Calculated properties

Within binary-encounter-Bethe (BEB) theory on G0W0 levels//ωB97X-D3(BJ), gaseous MoBr(CO)2 (name: bromodicarbonylmolybdenum) (remark: not checked against measurements; a ground state's spin is unsure) is found to have a peak total electron-impact ionization cross section of 15.9 Å² and an electron energy at the peak of the ionization cross section of 74 eV.